[rev-vdW-DF2] Ta(HCl)(NH)Cl₄ on N-terminated ε-TaN(101̄1): r(Ta–N) within the adsorbate = 2.09 Å, r(N–H) within the adsorbate = 1.03 Å